DFT results

HSE06 gives Cu2CdGeTe2S2 (C2) a computed bandgap of 1.13 eV.
r²SCAN predicts that orthorhombic NiScSi (Pnma, no. 62) has a ΔHf of -0.91 eV atom⁻¹.
anisotropic Eliashberg theory in r²SCAN gives orthorhombic TiGeSi (Cmcm, no. 63) a superconducting transition temperature from anisotropic Eliashberg theory in r2SCAN, including any correction for spin-orbit coupling of 0.0 K.
r²SCAN gives tetragonal SnTi4Sb (I4mm, no. 107) a ΔHf of -0.45 eV atom⁻¹.
r²SCAN gives tetragonal SnHgAg2Te4 (I-42m, no. 121) a ρ_calc of 6.38 g cm⁻³, an energy relative to competing phases of -9 meV per atom, a cohesive energy per atom of 2.50 eV atom⁻¹ and a Fermi-level density of states of 0.01 per eV per atom.
strained cells' levels (r²SCAN, without spin-orbit coupling) gives TlPt2Se3 (P-3m1) (temperature: 900, bands: hse06, carriers: holes, doping: 19) a deformation potential E_def of the valence band of 3.6 eV.
HSEsol gives tetragonal Au2SrS2 (I41/amd, no. 141) a ΔHf of -1.00 eV atom⁻¹.
r²SCAN gives rhombohedral ordered Ba0.2Sr0.8O (R-3m, no. 166) (temperature: 300) a phonon thermal conductivity along the c axis at 300 K from r2SCAN Boltzmann transport calculations of 4.17 W/m-K.
HSE06 gives rhombohedral PmLiTe2 (R-3m, no. 166) (remark: 4f moments left out) a net magnetization of 0.00 μ_B/atom.
r²SCAN predicts that tetragonal CdAg2GeTe4 (I-4, no. 82) has a r2SCAN-BTE phonon thermal conductivity at 300 K, maximised over all directions of 1.09 W/m-K.
r²SCAN predicts that NbMnCo4 (F-43m) has a bulk modulus of 185 GPa.
r²SCAN predicts that Y4ThN4 (I4/m) has a net magnetization of 0.00 μ_B/atom.
r²SCAN gives rhombohedral ZrHfCO (R3m, no. 160) a ρ_calc of 9.97 g cm⁻³, an energy relative to competing phases of 79 meV per atom and a Fermi-level density of states of 0.25 per eV per atom.
r²SCAN+U gives monoclinic TcNiDy2O6 (P21/c, no. 14) (remark: without scattering by spins) a lattice thermal conductivity along the a axis at 300 K from the Boltzmann transport equation with r2SCAN+U of 5.02 W/m-K, a κ_lat,b (300 K, BTE, r²SCAN+U) of 5.39 W/m-K, a κL along c at 300 K (r2SCAN+U, phonon BTE) of 4.70 W/m-K, a largest eigenvalue of κ_lat (r2SCAN+U, phonon BTE, T = 300 K) of 5.39 W/m-K and an orientation-averaged κph at 300 K with all elements monoisotopic (Boltzmann transport, r2SCAN with a Hubbard U correction) of 5.07 W/m-K.
r²SCAN+rVV10 gives the (001) facet of orthorhombic Tl2Se2S (Cmc21, no. 36) a surface energy per unit area of 0.32 J/m2.
linear response in r²SCAN predicts that β-V2N (P-31m) has an electron-phonon coupling constant of 0.45.